Calculated properties

1. gaseous MnO2F⁻, quartet, anion of: fluorodioxomanganese: ωB97X-D3(BJ) (remark: a ground state's spin is unsure) Mn(center)–O(ligand) distance 1.617 Å, Mn-F internuclear distance 1.811 Å, ∠F–Mn–O 120 degrees, O-Mn-O bond angle 120 degrees
2. gaseous Mn(OAc), name: (acetato)manganese: ωB97X-D3(BJ) Mn(center)–O(ligand) distance 2.132 Å, O-Mn-O bond angle 62 degrees
3. gaseous MnO2⁻, quintet, anion of: manganese dioxide: ωB97X-D3(BJ) Mn(center)–O(ligand) distance 1.656 Å, O-Mn-O bond angle 133 degrees
4. gaseous MnO⁻, quintet, anion of: manganese monoxide: ωB97X-D3(BJ) Mn-O internuclear distance 1.664 Å
5. gaseous Mn(OH)2, name: dihydroxomanganese: ωB97X-D3(BJ) Mn(center)–O(ligand) distance 1.830 Å, O-Mn-O bond angle 176 degrees
6. gaseous MnO2Cl⁺, doublet, cation of: chlorodioxomanganese: ωB97X-D3(BJ) Mn(center)–O(ligand) distance 1.571 Å, Mn-Cl internuclear distance 2.017 Å, ∠Cl–Mn–O 120 degrees, O-Mn-O bond angle 117 degrees
7. gaseous MnOF⁺, quartet, cation of: fluorooxomanganese: ωB97X-D3(BJ) Mn-O internuclear distance 1.640 Å, Mn-F internuclear distance 1.685 Å, ∠F–Mn–O 115 degrees